We ran rev-vdW-DF2 on Cu_1 on clean GaAs(110) (unreacted with the surface) (remark: the same calculation in r2SCAN+rVV10 missed its lab check) and found that its single-atom adsorption strength relative to the gas-phase atom (higher = more strongly bound) is 2.09 eV.
When a C atom (in C5H13O2Si; bonded to 3 H and C) of the adsorbed product of the step O-H* + Si(nPr)(OMe)3 → O-Si(nPr)(OMe)2* + MeOH on (101) face of alpha-cristobalite SiO₂ carrying 4.9 hydroxyls per square nanometre as single silanols (adsorbate coverage of 0.61 per nm²) is calculated with r2SCAN+rVV10 (remark: the product may have lower forms), the C-H bond distance is 1.09 Å, the C–C bond length is 1.52 Å and the z − z(top heavy atom of the adsorbate-free surface) is 1.3 Å.